DFT results

Si(111) covered by 1 ML F (one per top Si atom), etch step (*Si)3SiF + NF3(g) → (*Si)2SiF2 + *Si(NF2) (NF3 breaking the Si-Si back bond), 1.15 nm² cell; RPBE//r2SCAN+rVV10 (remark: r2SCAN+rVV10 missed its lab check on barriers; a lower path may exist; a structure isn't fully relaxed; its electronic state is in doubt; the path was followed in a higher electronic state; the saddle covers only part of the step); reverse barrier from an intermediate 1.46 eV